Relaxed structures from a DFT study of CH2C(C)NCCHN adsorbed on Co/Si-terminated CoSi2(110)

They can include metastable forms and reference structures, such as a clean host or a free molecule. Learned potentials proposed many of the starting structures, and made any amorphous part.

A slab (C5Co30H3N2Si60), relaxed in rev-vdW-DF2 with the first 54 atoms held:
100
Lattice="11.3475 0 0 -3.7825 10.6985 0 0 0 25" pbc="T T F"
Co 0 0 6
Si 6.935 0.446 6
Si 9.456 1.337 6
Co 5.043 1.783 6
Si 0.63 2.229 6
Si 3.152 3.12 6
Co -1.261 3.566 6
Si 5.674 4.012 6
Si 8.195 4.904 6
Co 3.783 5.349 6
Si -0.63 5.795 6
Si 1.891 6.687 6
Co -2.522 7.132 6
Si 4.413 7.578 6
Si 6.935 8.47 6
Co 2.522 8.915 6
Si -1.891 9.361 6
Si 0.63 10.253 6
Si 1.261 0.446 7.891
Co 8.195 0.892 7.891
Si 3.783 1.337 7.891
Si 6.304 2.229 7.891
Co 1.891 2.675 7.891
Si 8.826 3.12 7.891
Si 0 4.012 7.891
Co 6.935 4.458 7.891
Si 2.522 4.904 7.891
Si 5.043 5.795 7.891
Co 0.63 6.241 7.891
Si 7.565 6.687 7.891
Si -1.261 7.578 7.891
Co 5.674 8.024 7.891
Si 1.261 8.47 7.891
Si 3.782 9.361 7.891
Co -0.63 9.807 7.891
Si 6.304 10.253 7.891
Co 0 0 9.783
Si 6.935 0.446 9.783
Si 9.456 1.337 9.783
Co 5.043 1.783 9.783
Si 0.63 2.229 9.783
Si 3.152 3.12 9.783
Co -1.261 3.566 9.783
Si 5.674 4.012 9.783
Si 8.195 4.904 9.783
Co 3.783 5.349 9.783
Si -0.63 5.795 9.783
Si 1.891 6.687 9.783
Co -2.522 7.132 9.783
Si 4.413 7.578 9.783
Si 6.935 8.47 9.783
Co 2.522 8.915 9.783
Si -1.891 9.361 9.783
Si 0.63 10.253 9.783
Co 1.903 2.657 11.599
Co 0.624 6.247 11.603
Si 3.776 9.392 11.632
Co -0.61 9.807 11.595
Si 1.296 0.442 11.653
Co 8.219 0.907 11.737
Si 3.801 1.338 11.694
Si 6.305 2.213 11.678
Si 8.864 3.145 11.75
Si 0.022 4.018 11.69
Co 6.936 4.456 11.727
Si 2.495 4.895 11.662
Si 5.005 5.788 11.683
Si 7.586 6.683 11.708
Si -1.24 7.588 11.653
Si 1.257 8.471 11.666
Si 6.333 10.23 11.672
Co 5.646 8.004 11.755
Co 0.1 0.003 13.506
Si 9.616 1.341 13.498
Si 3.1 3.135 13.542
Si 5.481 3.966 13.487
Co 3.666 5.361 13.548
Si 1.832 6.777 13.53
Co -2.408 7.181 13.518
Si 7.085 8.515 13.453
Co 2.492 8.987 13.5
Si 0.577 10.286 13.545
Co 5.036 1.806 13.618
Si 0.778 2.201 13.566
Co -1.086 3.593 13.594
Si 8.373 4.968 13.584
Si -0.514 5.825 13.595
Si 4.312 7.697 13.627
Si -1.768 9.403 13.576
Si 6.993 0.419 13.664
C 6.659 2.01 14.616
N 4.696 6.418 14.756
C 6.341 4.759 14.917
C 7.692 2.827 15.017
C 9.093 2.331 15.123
N 7.619 4.24 15.164
C 5.892 6.015 15.265
H 9.787 3.187 15.41
H 9.269 1.607 15.936
H 6.457 6.698 15.913

A slab (C5Co30H3N2Si60), relaxed in rev-vdW-DF2 with the first 54 atoms held:
100
Lattice="11.3475 0 0 -3.7825 10.6985 0 0 0 25" pbc="T T F"
Co 0 0 6
Si 6.935 0.446 6
Si 9.456 1.337 6
Co 5.043 1.783 6
Si 0.63 2.229 6
Si 3.152 3.12 6
Co -1.261 3.566 6
Si 5.674 4.012 6
Si 8.195 4.904 6
Co 3.783 5.349 6
Si -0.63 5.795 6
Si 1.891 6.687 6
Co -2.522 7.132 6
Si 4.413 7.578 6
Si 6.935 8.47 6
Co 2.522 8.915 6
Si -1.891 9.361 6
Si 0.63 10.253 6
Si 1.261 0.446 7.891
Co 8.195 0.892 7.891
Si 3.783 1.337 7.891
Si 6.304 2.229 7.891
Co 1.891 2.675 7.891
Si 8.826 3.12 7.891
Si 0 4.012 7.891
Co 6.935 4.458 7.891
Si 2.522 4.904 7.891
Si 5.043 5.795 7.891
Co 0.63 6.241 7.891
Si 7.565 6.687 7.891
Si -1.261 7.578 7.891
Co 5.674 8.024 7.891
Si 1.261 8.47 7.891
Si 3.782 9.361 7.891
Co -0.63 9.807 7.891
Si 6.304 10.253 7.891
Co 0 0 9.783
Si 6.935 0.446 9.783
Si 9.456 1.337 9.783
Co 5.043 1.783 9.783
Si 0.63 2.229 9.783
Si 3.152 3.12 9.783
Co -1.261 3.566 9.783
Si 5.674 4.012 9.783
Si 8.195 4.904 9.783
Co 3.783 5.349 9.783
Si -0.63 5.795 9.783
Si 1.891 6.687 9.783
Co -2.522 7.132 9.783
Si 4.413 7.578 9.783
Si 6.935 8.47 9.783
Co 2.522 8.915 9.783
Si -1.891 9.361 9.783
Si 0.63 10.253 9.783
Co 8.21 0.88 11.59
Si 3.793 1.3 11.649
Si 6.328 2.236 11.649
Co 6.91 4.483 11.607
Co 5.683 8.051 11.608
Si 1.243 0.456 11.704
Si 8.8 3.131 11.665
Si -0.036 3.978 11.725
Si 2.575 4.924 11.703
Si 5.026 5.831 11.731
Co 0.638 6.194 11.676
Si 7.568 6.7 11.694
Si -1.264 7.555 11.697
Si 1.261 8.473 11.679
Si 3.762 9.362 11.692
Co -0.641 9.791 11.667
Si 6.316 10.264 11.689
Co 1.885 2.685 11.813
Si 1.906 6.754 13.445
Co 5.093 1.807 13.478
Si 3.35 3.164 13.452
Si 8.172 4.886 13.533
Si -0.719 5.719 13.505
Si 4.508 7.674 13.537
Si 6.935 8.49 13.524
Si -1.99 9.368 13.5
Si 0.667 10.288 13.51
Co 11.299 0.035 13.584
Si 6.906 0.418 13.591
Si 9.081 1.276 13.572
Co 10.006 3.484 13.572
Si 5.772 4.042 13.572
Co 8.818 7.126 13.561
Co 2.515 8.899 13.571
Co 3.821 5.513 13.706
Si 0.782 2.354 13.775
C 10.551 1.657 14.566
N 2.98 4.248 14.821
C 1.176 2.952 15.592
C 2.113 4.034 15.765
C 10.659 1.757 16.052
N 0.355 2.562 16.518
H 9.009 0.519 16.596
H 2 4.737 16.602
C 9.829 1.153 16.933
H 9.986 1.292 18.001

A slab (C5Co30H3N2Si60), relaxed in rev-vdW-DF2 with the first 54 atoms held:
100
Lattice="11.3475 0 0 -3.7825 10.6985 0 0 0 25" pbc="T T F"
Co 0 0 6
Si 6.935 0.446 6
Si 9.456 1.337 6
Co 5.043 1.783 6
Si 0.63 2.229 6
Si 3.152 3.12 6
Co -1.261 3.566 6
Si 5.674 4.012 6
Si 8.195 4.904 6
Co 3.783 5.349 6
Si -0.63 5.795 6
Si 1.891 6.687 6
Co -2.522 7.132 6
Si 4.413 7.578 6
Si 6.935 8.47 6
Co 2.522 8.915 6
Si -1.891 9.361 6
Si 0.63 10.253 6
Si 1.261 0.446 7.891
Co 8.195 0.892 7.891
Si 3.783 1.337 7.891
Si 6.304 2.229 7.891
Co 1.891 2.675 7.891
Si 8.826 3.12 7.891
Si 0 4.012 7.891
Co 6.935 4.458 7.891
Si 2.522 4.904 7.891
Si 5.043 5.795 7.891
Co 0.63 6.241 7.891
Si 7.565 6.687 7.891
Si -1.261 7.578 7.891
Co 5.674 8.024 7.891
Si 1.261 8.47 7.891
Si 3.782 9.361 7.891
Co -0.63 9.807 7.891
Si 6.304 10.253 7.891
Co 0 0 9.783
Si 6.935 0.446 9.783
Si 9.456 1.337 9.783
Co 5.043 1.783 9.783
Si 0.63 2.229 9.783
Si 3.152 3.12 9.783
Co -1.261 3.566 9.783
Si 5.674 4.012 9.783
Si 8.195 4.904 9.783
Co 3.783 5.349 9.783
Si -0.63 5.795 9.783
Si 1.891 6.687 9.783
Co -2.522 7.132 9.783
Si 4.413 7.578 9.783
Si 6.935 8.47 9.783
Co 2.522 8.915 9.783
Si -1.891 9.361 9.783
Si 0.63 10.253 9.783
Si 2.431 4.818 11.497
Co 1.878 2.613 11.606
Co -0.587 9.806 11.612
Si 1.288 0.39 11.681
Co 8.218 0.927 11.741
Si 3.813 1.347 11.697
Si 6.311 2.252 11.686
Si 8.848 3.159 11.736
Si -0.002 3.997 11.678
Co 6.931 4.49 11.703
Si 4.98 5.799 11.669
Co 0.657 6.223 11.661
Si 7.552 6.725 11.719
Si -1.218 7.591 11.652
Co 5.621 8.036 11.674
Si 1.286 8.471 11.701
Si 3.777 9.397 11.671
Si 6.309 10.226 11.677
Co 3.375 5.295 13.362
Si 9.623 1.326 13.541
Si 5.356 4.155 13.496
Si 8.393 5.037 13.536
Co -2.461 7.35 13.504
Si 4.252 7.42 13.51
Co 2.528 9.011 13.539
Co -3.695 10.521 13.545
Co 5.054 1.91 13.624
Si 0.716 2.098 13.55
Si 3.059 3.033 13.596
Co -1.101 3.596 13.564
Si -0.597 5.891 13.614
Si 6.793 8.384 13.613
Si 0.636 10.348 13.558
Si 7.004 0.464 13.705
Si 1.745 6.866 13.704
Si -1.608 9.495 13.695
C 6.632 2.071 14.629
N 5.636 7.404 14.644
C 6.326 5.001 14.85
C 7.649 2.918 15
C 9.052 2.42 15.13
N 7.569 4.328 15.063
C 6.352 6.343 15.191
H 9.752 3.272 15.405
H 7.174 6.65 15.857
H 9.201 1.711 15.96
